DFT results

| Compound | Symmetry | Functional | Energy of mixing ΔE_mix (reference states: MgO and ZnO, both in space group Fm3̄m) [meV per atom] |
|---|---|---|---|
| cubic Mg₃ZnO₄ | Pm3̄m | r²SCAN | -3.335 |
| cubic MgZn₃O₄ | Pm3̄m | PET-OMat-S (machine-learned potential) | -5.502 |